Relaxed structures from a DFT study of an O vacancy near the interface of amorphous Al2O3 on β-Ga2O3(-201)

They can include metastable forms and reference structures, such as a clean host or a free molecule. Learned potentials proposed many of the starting structures, and made any amorphous part.

A periodic cell (Al96Ga120O323), relaxed in HSE06:
539
Lattice="10.9108 10.5813 0 -10.2616 10.5813 0 0 0 25.3893" pbc="T T T"
Al 0.464 9.933 0.032
Al 0.789 20.521 0.024
Ga -4.619 8.687 0.112
Ga 5.971 8.687 0.114
Ga 3.674 6.661 0.219
Ga 3.996 17.242 0.217
Ga -0.712 2.259 0.349
Ga 1.686 4.24 0.431
Ga -2.425 10.728 0.428
Ga 8.159 10.731 0.421
Ga -0.387 12.836 0.355
Ga 2.009 14.819 0.44
O 3.373 4.857 0.814
O -5.142 6.946 0.77
O 5.447 6.946 0.773
O 3.696 15.439 0.817
O -2.982 9.078 1.024
O 7.607 9.081 1.024
O 0.987 2.673 1.071
O 0.398 5.518 1.067
O -5.825 9.955 1.103
O 4.763 9.956 1.105
O 1.31 13.252 1.078
O 0.722 16.099 1.069
O -2.196 6.135 1.167
O -0.667 11.05 1.178
O 9.919 11.052 1.171
O -6.378 12.492 1.234
O 4.207 12.491 1.241
O -4.056 14.595 1.153
O 6.53 14.599 1.159
O -1.871 16.716 1.167
O 2.611 7.692 1.293
O -0.098 8.495 1.319
O -8.74 10.429 1.317
O 1.846 10.427 1.322
O -3.613 12.014 1.259
O 6.975 12.018 1.261
O 2.935 18.274 1.291
O 0.226 19.077 1.315
O -1.771 3.387 1.416
O -1.444 13.967 1.419
Ga -4.137 5.891 2.012
Ga -3.81 16.472 2.013
Ga -5.925 14.345 2.079
Ga 4.661 14.346 2.082
Ga -1.899 8.03 2.185
Ga -7.372 9.28 2.162
Ga 3.215 9.279 2.164
Ga -8.19 12.187 2.227
Ga 2.398 12.186 2.233
Ga -1.573 18.612 2.183
Ga 1.038 7.192 2.252
Ga 1.362 17.774 2.25
Ga -5.197 11.377 2.413
Ga 5.39 11.378 2.417
Ga -1.21 4.95 2.48
Ga -2.994 13.484 2.475
Ga 7.592 13.485 2.478
Ga -0.886 15.531 2.48
Ga 0.256 10.112 2.631
Ga 0.58 20.694 2.625
O 4.932 5.317 3.111
O -3.474 7.369 3.142
O 7.113 7.37 3.141
O 5.257 15.899 3.114
O 2.757 3.217 3.15
O 3.081 13.799 3.155
O -0.695 6.719 3.264
O -6.948 10.972 3.296
O 3.638 10.971 3.3
O -4.759 13.109 3.332
O 5.827 13.11 3.334
O -0.37 17.3 3.262
O -2.922 4.64 3.361
O 2.073 6.032 3.43
O -6.3 8.189 3.418
O 4.287 8.189 3.418
O 1.481 8.835 3.416
O -1.337 9.458 3.447
O 9.251 9.459 3.443
O -2.6 15.222 3.359
O 2.397 16.614 3.43
O 1.806 19.418 3.412
O 0.618 1.085 3.474
O -4.133 10.258 3.507
O 6.453 10.258 3.508
O 0.943 11.665 3.481
O -0.065 3.931 3.568
O -1.94 12.35 3.6
O 8.647 12.35 3.599
O 0.259 14.513 3.571
Ga 3.783 6.498 3.956
Ga -4.602 8.54 4.013
Ga 5.985 8.54 4.013
Ga 4.107 17.081 3.957
Ga -0.582 2.269 4.148
Ga 1.657 4.36 4.068
Ga 1.981 14.942 4.07
Ga -2.473 10.688 4.158
Ga 8.115 10.688 4.156
Ga -0.258 12.85 4.151
Ga -0.828 6.881 5.137
Ga -0.503 17.462 5.136
Ga -3.024 4.768 5.211
Ga -7.064 11.101 5.156
Ga 3.521 11.101 5.159
Ga -4.881 13.228 5.193
Ga 5.705 13.228 5.195
Ga -2.7 15.349 5.21
Ga 1.383 8.954 5.256
Ga 1.708 19.535 5.253
O -1.319 5.206 5.723
O 0.854 7.277 5.739
O -7.515 9.43 5.745
O 3.07 9.431 5.748
O -5.363 11.539 5.711
O 5.222 11.54 5.713
O -3.185 13.662 5.746
O 7.401 13.663 5.747
O -0.994 15.786 5.722
O 1.179 17.858 5.737
O 1.499 4.485 5.932
O 3.672 6.603 5.863
O -4.718 8.706 5.897
O 5.867 8.707 5.896
O -6.032 14.418 5.947
O 1.825 15.065 5.935
O 3.998 17.183 5.864
O -0.712 2.389 5.996
O -4.169 5.957 5.959
O -1.97 8.053 5.96
O 0.213 10.163 5.997
O -2.571 10.838 5.999
O 8.014 10.838 5.995
O -8.195 12.291 5.97
O 2.393 12.291 5.978
O -0.386 12.969 5.999
O 4.556 14.417 5.954
O -3.847 16.54 5.954
O -1.647 18.635 5.954
O 0.537 20.745 5.989
Ga 4.853 5.383 6.945
Ga -6.485 8.352 6.942
Ga 4.101 8.352 6.942
Ga 5.179 15.964 6.948
Ga 0.505 1.135 6.987
Ga 2.681 3.252 6.974
Ga -0.296 4.143 6.987
Ga 1.901 6.233 6.958
Ga -3.531 7.491 6.963
Ga 7.055 7.491 6.959
Ga -1.352 9.59 6.994
Ga 9.234 9.59 6.988
Ga -4.329 10.485 6.976
Ga 6.256 10.485 6.975
Ga 0.83 11.717 6.993
Ga -2.155 12.611 7.017
Ga 8.431 12.61 7.014
Ga 3.006 13.834 6.98
Ga 0.028 14.725 6.989
Ga 2.226 16.814 6.958
O 2.523 7.787 7.949
O 2.849 18.367 7.947
O 0.916 2.904 7.993
O -1.859 3.579 8.004
O 3.104 5.028 7.988
O 0.345 5.665 7.996
O -5.309 7.129 7.979
O 5.275 7.13 7.976
O -3.128 9.235 7.995
O 7.457 9.234 7.99
O -5.873 9.898 7.97
O 4.711 9.899 7.972
O -0.946 11.364 8.011
O 9.639 11.363 8.004
O -3.72 12.033 7.997
O 6.867 12.033 7.997
O 1.242 13.486 8
O -1.536 14.162 8.004
O 3.43 15.609 7.991
O 0.67 16.247 7.995
O -2.499 6.425 8.22
O -0.313 8.524 8.226
O -8.717 10.645 8.218
O 1.868 10.647 8.228
O -6.538 12.771 8.206
O 4.049 12.772 8.214
O -4.369 14.902 8.21
O 6.219 14.902 8.216
O -2.175 17.007 8.213
O 0.012 19.106 8.217
Ga -3.009 4.764 8.804
Ga -0.807 6.85 8.795
Ga 1.383 8.963 8.778
Ga -7.022 11.089 8.763
Ga 3.565 11.09 8.768
Ga -4.861 13.23 8.79
Ga 5.729 13.23 8.793
Ga -2.688 15.348 8.801
Ga -0.483 17.434 8.791
Ga 1.707 19.544 8.773
Ga -5.409 7.253 9.848
Ga 5.173 7.253 9.845
Ga 0.791 3.041 9.854
Ga 2.982 5.15 9.86
Ga -3.234 9.366 9.861
Ga 7.352 9.362 9.855
Ga -1.061 11.492 9.87
Ga 9.524 11.489 9.862
Ga 1.118 13.625 9.861
Ga 3.31 15.732 9.863
O 0.31 1.355 10.4
O 2.49 3.468 10.397
O 4.673 5.587 10.426
O -3.719 7.685 10.421
O 6.862 7.685 10.416
O -1.541 9.807 10.415
O 9.042 9.807 10.408
O 0.634 11.942 10.418
O 2.821 14.048 10.404
O 5.002 16.167 10.431
O -0.367 4.234 10.633
O -6.571 8.436 10.627
O 4.009 8.436 10.625
O 1.26 9.089 10.639
O -4.388 10.573 10.625
O 6.19 10.569 10.613
O -7.136 11.214 10.622
O 3.449 11.217 10.63
O 8.367 12.689 10.635
O -4.97 13.349 10.648
O -0.038 14.81 10.645
O 1.586 19.666 10.632
O -3.109 4.891 10.671
O 1.832 6.336 10.672
O -0.913 6.988 10.662
O -2.209 12.69 10.652
O 5.624 13.35 10.655
O -2.79 15.476 10.664
O 2.16 16.913 10.677
O -0.587 17.573 10.653
Ga -5.94 9.988 11.628
Ga 4.645 9.983 11.624
Ga -8.907 10.859 11.626
Ga 1.681 10.863 11.635
Ga 6.808 12.107 11.643
Ga -1.919 3.654 11.654
Ga 0.258 5.763 11.683
Ga -2.693 6.634 11.71
Ga 2.457 7.872 11.666
Ga -0.499 8.74 11.671
Ga -3.778 12.12 11.661
Ga -6.729 12.992 11.66
Ga 3.857 12.994 11.669
Ga -1.6 14.249 11.666
Ga -4.566 15.111 11.707
Ga 6.027 15.111 11.708
Ga 0.579 16.348 11.696
Ga -2.372 17.213 11.707
Ga 2.783 18.453 11.665
Ga -0.176 19.314 11.664
O 0.115 10.301 12.627
O -8.283 12.395 12.625
O 2.301 12.4 12.642
O -6.148 14.548 12.648
O -1.743 18.765 12.648
O 0.439 20.873 12.614
O -4.262 6.072 12.698
O -2.061 8.181 12.661
O -7.713 9.609 12.664
O 2.874 9.613 12.672
O -5.533 11.757 12.714
O 5.056 11.756 12.715
O -3.348 13.877 12.719
O 7.255 13.883 12.735
O 4.452 14.545 12.658
O -3.947 16.657 12.692
O -0.876 2.581 12.833
O -1.468 5.42 12.771
O 0.68 7.546 12.792
O -4.899 8.916 12.837
O 5.68 8.918 12.837
O -2.736 11.033 12.85
O 7.842 11.031 12.837
O -1.144 16.002 12.752
O 1.001 18.112 12.787
O 1.29 4.681 12.856
O -0.573 13.196 12.897
O 1.626 15.259 12.862
O 3.458 6.849 12.958
O 3.792 17.43 12.954
Ga 9.541 11.483 13.346
Ga 0.818 3.001 13.387
Ga -3.217 9.359 13.417
Ga 7.366 9.355 13.416
Ga -1.044 11.494 13.36
Ga 1.142 13.592 13.407
Ga 2.96 5.151 13.457
Ga -5.421 7.277 13.462
Ga 5.159 7.277 13.463
Ga 3.293 15.736 13.453
Al -7.798 9.722 14.433
Al 2.799 9.724 14.44
Al -5.582 11.804 14.522
Al 5.007 11.785 14.517
Al -3.327 14.043 14.542
Al 7.214 13.962 14.532
Al -1.445 5.493 14.591
Al 0.557 7.644 14.605
Al -1.22 16.002 14.604
Al 0.854 18.192 14.605
O -6.138 10.156 14.927
O 4.45 10.154 14.943
O 6.627 12.343 14.996
O -3.953 12.377 14.981
O -2.041 3.878 15.072
O 0.182 5.98 15.119
O -8.967 10.816 15.146
O 0.464 16.521 15.118
O 2.467 18.808 15.15
O 0.732 2.898 15.213
O 2.159 8.235 15.163
O 1.634 10.815 15.167
O -1.14 11.562 15.201
O 9.411 11.562 15.183
O 1.079 13.463 15.243
O -4.647 15.124 15.215
O 5.993 15.111 15.21
O 2.853 5.035 15.261
O -2.57 6.677 15.314
O -5.235 7.378 15.308
O 5.345 7.382 15.307
O -3.304 9.496 15.26
O 7.264 9.506 15.254
O 3.198 15.618 15.26
O -2.247 17.303 15.322
O -0.604 8.756 15.421
O -6.738 12.887 15.365
O 3.87 12.886 15.362
O -0.279 19.337 15.402
Al -4.15 6.066 15.913
Al -3.822 16.642 15.885
Al -8.407 12.285 16.002
Al 2.233 12.274 16.006
Al -2.953 11.301 16.104
Al 7.638 11.257 16.112
Al -6.209 14.482 16.104
Al 4.388 14.484 16.105
Al -0.94 2.726 16.207
Al -5.02 9.067 16.154
Al 5.576 9.054 16.166
Al -0.074 10.344 16.186
Al 10.5 10.352 16.169
Al -0.513 13.239 16.299
Al 1.365 5.159 16.449
Al -2.144 8.275 16.409
Al 8.457 8.295 16.424
Al 1.678 15.742 16.437
O -2.262 13 16.917
Al 2.656 18.894 16.95
Al 2.345 8.303 16.966
O -4.634 10.728 17.028
O 0.106 1.369 17.12
O 5.968 10.713 17.057
O 8.298 12.844 17.057
O -0.092 4.169 17.182
O -6.642 9.049 17.242
O 8.721 10.214 17.238
O 0.441 11.923 17.168
O 0.23 14.728 17.197
O 1.501 6.784 17.349
O -3.834 8.097 17.34
O 6.754 8.103 17.348
O 3.951 9.043 17.257
O -1.889 10.283 17.26
O 1.821 17.367 17.337
O 2.67 4.195 17.438
O -3.656 5.257 17.39
O 2.982 14.765 17.428
O -3.333 15.852 17.376
O 1.042 9.444 17.464
O -7.666 11.612 17.544
O 1.359 20.035 17.454
O 2.942 11.603 17.554
O -1.284 7.201 17.706
O -5.155 14.103 17.674
O 5.419 14.11 17.669
O -0.95 17.783 17.712
Al -6.175 10.722 17.896
Al 4.431 10.708 17.92
Al -3.273 14.021 18.043
Al 7.299 13.986 18.079
Al -9.191 11.006 18.282
Al 1.43 10.98 18.3
Al -2.376 5.943 18.361
Al -2.067 16.55 18.354
Al 3.827 4.122 18.731
Al 0.326 7.419 18.691
Al 4.134 14.7 18.729
Al 0.653 18.009 18.689
Al 8.118 11.12 18.817
Al -0.368 4.102 18.911
Al -2.476 11.065 18.862
Al -0.055 14.701 18.934
O -2.12 4.253 18.967
O -1.804 14.862 18.97
Al -3.965 8.253 19.114
Al 6.628 8.282 19.116
O -3.596 12.492 19.105
O 6.947 12.499 19.161
O 0.106 5.746 19.555
O 2.109 7.901 19.631
O -5.873 11.022 19.644
O 0.445 16.333 19.56
O 2.425 18.485 19.624
O 4.182 5.565 19.67
O -3.11 6.792 19.723
O -5.669 8.337 19.706
O 4.923 8.345 19.716
O -3.047 9.601 19.736
O 7.546 9.64 19.712
O 4.691 11.022 19.668
O 4.489 16.143 19.671
O -2.788 17.395 19.724
O 0.462 2.876 19.859
O -0.28 8.577 19.929
O -1.133 11.246 19.926
O 9.462 11.271 19.895
O 0.768 13.459 19.872
O 0.042 19.17 19.924
O 1.486 10.748 19.969
O -9.1 10.758 19.952
O -6.768 13.518 19.997
O 3.799 13.52 20
Al 3.614 7.177 20.125
Al 3.927 17.759 20.121
Al -5.016 12.647 20.245
Al 5.539 12.647 20.278
Al 1.943 3.064 20.812
Al -6.169 9.717 20.783
Al 4.413 9.712 20.801
Al 2.251 13.648 20.822
Al 1.556 19.691 20.84
Al -0.062 1.277 20.903
Al 1.234 9.091 20.856
Al -1.519 9.583 20.891
Al 9.059 9.608 20.866
Al 0.259 11.846 20.917
O -4.439 14.293 20.954
O 6.125 14.297 20.974
Al 5.037 5.292 21.337
Al 0.321 5.813 21.303
Al 5.345 15.877 21.345
Al 0.648 16.402 21.308
Al -2.603 6.484 21.397
Al -2.274 17.075 21.393
O 1.666 4.656 21.661
O 1.984 15.238 21.673
O -1.35 5.227 21.838
O -6.498 6.862 21.802
O 4.098 6.856 21.806
O -7.669 9.428 21.755
O 2.916 9.419 21.771
O -1.024 15.813 21.835
O -1.934 8.013 21.928
O 0.018 10.226 21.935
O -4.83 12.047 21.945
O -1.613 18.609 21.921
O 0.339 20.823 21.918
O 1.567 1.827 21.952
O 0.904 7.311 22.005
O 5.729 12.052 21.974
O 1.886 12.405 21.959
O 1.229 17.899 22.006
O -4.184 6.237 22.076
O 6.411 6.233 22.078
O -5.049 9.317 22.078
O 5.542 9.317 22.087
O -1.095 2.206 22.243
O -2.438 10.515 22.346
O 8.145 10.536 22.331
O -0.774 12.779 22.25
O 4.289 4.392 22.748
Al -4.102 10.64 22.747
Al -4.651 13.701 22.745
Al -5.106 7.645 22.82
Al 5.486 7.641 22.824
Al 6.484 10.646 22.751
Al 5.926 13.712 22.763
O 4.608 14.987 22.77
Al -1.701 3.729 22.905
Al -1.375 14.31 22.903
Al 2.651 4.757 23.159
Al -0.997 11.217 23.227
Al 9.589 11.223 23.215
Al 2.967 15.338 23.171
O -3.4 3.691 23.493
Al -7.483 9.409 23.547
O -3.074 14.266 23.486
Al 3.104 9.406 23.56
Al 1.731 1.721 23.674
Al 0.977 7.364 23.736
Al -1.962 8.297 23.672
Al 2.055 12.299 23.682
Al 1.301 17.951 23.735
Al -1.635 18.88 23.666
O -3.672 7.969 23.983
O 6.919 7.968 23.985
O 2.055 3.41 24.142
O -7.214 11.112 24.095
O 3.373 11.11 24.104
O 2.198 6.128 24.21
O -0.723 7.04 24.244
O -6.322 8.159 24.181
O 4.269 8.156 24.187
O 2.374 13.988 24.15
O 2.517 16.713 24.215
O -0.399 17.624 24.241
O 1.529 8.943 24.268
O 1.853 19.532 24.26
O 0.236 1.027 24.358
O -0.846 4.148 24.414
O -1.166 9.721 24.414
O 9.419 9.726 24.403
O 0.561 11.604 24.366
O -4.994 12.985 24.392
O 5.592 12.993 24.408
O -0.523 14.732 24.413
O -4.404 10.492 24.497
O 6.19 10.495 24.502
O -2.003 12.247 24.687
O 8.584 12.252 24.683
Al -5.779 11.547 25.142
Al 4.811 11.549 25.148
Al -3.452 13.448 25.141
Al 7.139 13.453 25.148
Al -1.006 5.658 25.301
Al -0.68 16.242 25.299
